bare TiO$_{2}$ rutile (110) surface, surface Ti atom (bonded to 5 O, and to N of the adsorbate; 1.2 Å below the adsorbate-free surface's top heavy atom; one of 2 alike) beside the adsorbed product of the step N2H4 → NHNH2* + H* (N2H4 dissociates at a bond to H), adsorption density 0.87 nm⁻²
functional: r2SCAN+rVV10
remark: the product may have lower forms
minimum Ti–O bond length: 1.93 Å
distance from Ti to its farthest bonded O neighbor: 2.06 Å
Ti–N(ads) bond length: 2.00 Å